| Compound | Space group | Theory | Result |
|---|---|---|---|
| Fe₁₃Ge₂ | P1̄ | r2SCAN meta-GGA | Js 2.17 T; spin polarization ratio at the Fermi level -32 % |
| PuPbCsI₆ | P312 | r²SCAN+rVV10 | Pu local moment 4.93 μ_B |
| BaCa2Si2 | P21/m | r2SCAN meta-GGA | reflectance (λ = 450 nm) 48 %; reflectance (λ = 550 nm) 47 %; reflectance (λ = 633 nm) 42 %; reflectance (λ = 650 nm) 42 % |
| Nb4N5 | I4/m | r2SCAN meta-GGA | incompressibility 290 GPa |
| MoF4 | P1 | r²SCAN+U+rVV10 | avg. Bader charge (Mo) 2.62 e; avg. Bader charge (F) -0.66 e |
| In₄IrY₅ | P4/mmm | r2SCAN meta-GGA | incompressibility 70 GPa |
| Zn₅Pt₂Ba₅ | C2/m | r2SCAN meta-GGA | average atomic basin volume of barium from Bader analysis 30.9 Å³; average atomic basin volume of platinum from Bader analysis 32.0 Å³; average atomic basin volume of zinc from Bader analysis 31.3 Å³ |
| GaMg₂Sr | P4/nmm | r2SCAN meta-GGA | imaginary part of the interband dielectric function at 3 eV 5.4; imaginary part of the interband dielectric function at 5 eV 2.7 |
| Sn₅AsTe₄ | I4 | r²SCAN+rVV10 | tin 5s occupation number per atom 1.8; normalized first moment of the occupied Sn 5s projected density of states about EF -6.25 eV; tin 5p occupation number per atom 2.0; arsenic 4s occupation number per atom 1.7; normalized first moment of the occupied As 4s projected density of states about EF -10.58 eV; arsenic 4p occupation number per atom 3.6 |
| BiBaSe₃ | C2/m | r²SCAN+rVV10 | VBM-referenced center of mass of the occupied Se 4p partial DOS -1.91 eV |
| Zn₅TiMg₄ | P4/mmm | r2SCAN meta-GGA | volume per atom 16.8 Å³ per atom |
| Au₃AgBa₈ | R3̄m | r²SCAN+rVV10 | dNN(Ba–Au) 3.25 angstrom; dNN(Ba–Ag) 3.31 angstrom |
| Ti₂Cr₂La₂CaO₁₂ | C2 | r²SCAN+U shifted to the HSE06 gap | real part of the refractive index for E ∥ b at 589 nm 2.33; n (λ = 589 nm, E at 16° to a) 2.72; n (λ = 589 nm, E at 16° to c) 2.76 |
| Zn₃Na₂GeP₄ | Cm | r2SCAN meta-GGA | dNN(Zn–P) 2.27 angstrom; dNN(Ge–P) 2.35 angstrom; dNN(Na–P) 2.90 angstrom |
| RuLaBa₂O₆ | R3̄ | r2SCAN meta-GGA | energy separation to the next valence band of the same spin 0.18 eV |
| La3Ru2Sn3 | C2/m | r2SCAN meta-GGA | ε′(633 nm) 2.3; ε2 at 633 nm 21 |